DFT results

A15 V3Ir (space group Pm-3n) was studied in r2SCAN, where its lattice constant a equals 4.756 Å. Measurements on it find a = 4.79 Å (A15).

Within r2SCAN+rVV10, rutile TiO2 with 2 Y for Ti and 2 Cl for O in 8 formula units (lowest arrangement found, stress-free, space group Imma, the ideal rutile cell's axes a ≤ b) (remark: not checked against measurements) is found to have a lattice constant a of 4.858 Å, a lattice constant b of 4.858 Å, a lattice constant c of 3.177 Å, a volume per formula unit of 37.17 Å³ and a largest deviation of a cell angle from 90° of 7.5 degrees.

wurtzite-type GaN with neodymium substituted on 4.17% of the cation sites (0 GPa, Ga46Nd2N48 quasirandom supercell, single configuration) was studied in PBEsol (remark: not checked against measurements), where its lattice constant a equals 3.212 Å and its lattice constant c equals 5.221 Å.

Within LDA, a coherent rutile TiO2/SnO2 multilayer with periodic (101) stacking (alternating 2 and 1 cation planes, zero stress, space group P21/c, ideal rutile axes) (remark: not checked against measurements; the rutile cell can't hold a distortion that may lower it) is found to have a lattice constant a of 4.609 Å, a lattice constant b of 4.624 Å, a lattice constant c of 3.025 Å and a volume per formula unit of 32.23 Å³.

zinc blende GaN with Ca on 16.7% of the cation sites and Hf on 16.7% of the cation sites (stress-free, one quasi-random Ga32Ca8Hf8N48 cell) was studied in PBEsol (remark: not checked against measurements), where its lattice constant a equals 4.686 Å.

Within LDA, wurtzite-type GaN with lanthanum substituted on 8.33% of the cation sites (0 GPa, Ga44La4N48 quasirandom supercell, single configuration) (remark: not checked against measurements) is found to have a lattice constant a of 3.222 Å and a lattice constant c of 5.208 Å.

Cu3Au-type PtCu3 was studied in r2SCAN, where its lattice constant a equals 3.6837 Å. In experiments on it, a = 3.682 Å (ordered Cu3Au type).

indium monoarsenide (InAs) was studied in r2SCAN, where its lattice constant a equals 6.131 Å. In the lab, it shows a = 6.058 Å (sphalerite, 298 K).

Within PBEsol, yttrium-doped zinc blende Al0.83Sc0.17N, 12.5 at.% on the cation sublattice (0 GPa, Al34Sc8Y6N48 quasirandom supercell, single configuration) (remark: not checked against measurements) is found to have a lattice constant a of 4.559 Å.

Within r2SCAN, rock salt Al0.67Sc0.33N with Gd on 12.5% of the cation sites (stress-free, one quasi-random Al26Sc16Gd6N48 cell) (remark: not checked against measurements) is found to have a lattice constant a of 4.391 Å.

Within r2SCAN+rVV10, wurtzite GaN with In on 33.3% of the cation sites ((0001) film at -2% biaxial strain, one quasi-random Ga32In16N48 cell) (remark: not checked against measurements) is found to have a lattice constant a of 3.229 Å and a lattice constant c of 5.414 Å.

Within r2SCAN, a random zinc-blende In0.25Al0.75P alloy is found to have a lattice constant a of 5.580 Å, a mean Al-P bond length of 2.381 Å and a mean In-P bond length of 2.532 Å.